First-principles data

[HSE06+D3(BJ)] C6H2B2Cl2O4 (P-1), at 2 GPa: calculated band gap = 4.20 eV
[DFT (PBEsol)] Ca2CeAgS4 (#10): enthalpy of formation = -1.66 eV/atom
[optB86b-vdW] K2CP2 (#12): average volume per atom = 28.2 Å3/atom
[DFT (PBEsol)] Rb2SrSn2S4 (#12), biaxially strained by +1% in the (001) plane: strain-induced change in total energy = 0.882 meV atom⁻¹, mean in-plane normal stress in the tension-positive convention = 0.516 GPa
[WC] Co2PtNi3 (#156): total magnetic moment per atom = 0.95 μB per atom
[hybrid DFT (HSE06)] cubic double perovskite Ba2BiTaO6, P = 10 GPa: a = 8.417 Å, density = 8.471 g/cm^3, mean nearest-neighbour (NN) spacing = 2.190 Å, shortest center-to-vertex distance in the Ta coordination polyhedron = 1.955 Å, longest Ta–neighbour distance in the first coordination sphere = 1.955 Å, volume strain ε_V = -5.972 %
[DFT (r2SCAN)] HfNb5AlN7 (#107): average volume per atom = 10.6 Å3/atom
[DFT (r2SCAN)] TaMnNiRh (#119), uniaxial [001] strain of +0.75%: total magnetic moment per atom = 0.00 μB per atom
[DFT (PBEsol)] K4Zn4As2BiSb (#107) (remark: without LO-TO splitting): highest Γ-point phonon frequency = 192 cm⁻¹
[DFT (r2SCAN)] CsVN2 (#227): calculated minimum direct band gap = 0.781 eV
[MACE-MPA-0 (machine-learned potential)] LaAg5Se4 (C2/m), -0.8% biaxial strain in the (100) plane: strain-induced change in total energy = 0.529 meV atom⁻¹, mean in-plane normal stress in the tension-positive convention = -0.420 GPa
[MS0] LiNa2AgO2 (#139): average volume per atom = 14.4 Å3/atom